Computed values

## Fe2Si (P-3m1), (11-20) surface, 5.8 Å film
PBEsol results
calculated band-gap energy: 0.00 eV

## Ag3 Au1 O10 Ru2 (Pmm2)
r2SCAN+D3(BJ) results
total magnetic moment per atom: 0.02 Bohr magnetons per atom

## Fe3 Ti2 Zr1 (P4/mmm), (110) surface, 6.3 Å film
r2SCAN results
remark: doubtful
total magnetic moment per atom: 0.43 Bohr magnetons per atom

## Pb4 Sb1 Se2 Sn4 Te5 (R3m), middle pair
SCAN+rVV10 results
remark: doubtful: it includes the strain energy of another functional's geometry
E(pair) − E(isolated defects): -0.035 eV